Computed values

CsGaO₂ [C2/m, no. 12]
functional: r2SCAN meta-GGA
remark: doubtful
me*: 0.31 m₀

Pt₄Si [P4/nmm, no. 129], (100) facet, 3.9 Å thick layer
functional: r2SCAN meta-GGA
surface energy γ: 1.81 J/m²

In₆N₂PAs₃ [P1, no. 1], Ge substituting for As (site 2 of 3), 1/6 substitution
functional: vdW-DF-cx
remark: doubtful: it includes the strain energy of another functional's geometry
ΔE_sub: 0.80 eV

NiAs-type IrSn, (100) facet, 10.0 Å thick layer
functional: r2SCAN meta-GGA
average nearest-neighbor distance ⟨dNN⟩: 2.640 Å
film thickness measured between the outermost atomic centers: 7.924 Å
closest atom–atom distance: 2.605 Å

NiAs-type aluminum arsenide, Ta substituting for Al, 1/18 substitution
functional: DFT-LDA
average DOS within approximately ±0.4 eV of the Fermi level: 0.241 states/eV per atom

HfZr₃Ir₄Sn₄ [Pm, no. 6]
functional: MS-PBEl
remark: doubtful: it includes the strain energy of another functional's geometry
ΔEf: -0.64 eV atom⁻¹

Ba2AuAg3Sn4 [C222], Cs substituting for Ba, 1 in 6
functional: MACE-MPA-0 (machine-learned potential)
ΔE_sub: 1.81 eV

Ir₄AlIn₂Sn₃ [P2/m, no. 10]
functional: DFT-LDA
average DOS within approximately ±0.4 eV of the Fermi level: 0.373 states/eV per atom

Ag3AuS2 [Ibam], (010) surface, 6.3 Å film
functional: HSE12+SOC
E_vac − E_CBM: 2.70 eV

Ag₄Hg₂SiGeS₈ [Pm, no. 6]
functional: HSE06 hybrid DFT
median optical excitation energy: 6.631 eV
formation energy referenced to the Pmn21 phases of Ag₂HgSiS₄ and Ag₂HgGeS₄: 0.544 meV/atom

Ti4GaC2Se [P-6m2], Zr substituting for Ti (site 2 of 2), 1 in 16
functional: r2SCAN meta-GGA
average DOS within approximately ±0.4 eV of the Fermi level: 0.322 states/eV per atom

KAgZrF₆ [P312, no. 149], neutral H interstitial, periodic cell with 27 atoms
functional: OFR2
net magnetic moment of the simulation cell (spin only): 1 μ_B
maximum local spin moment: 0.252 μ_B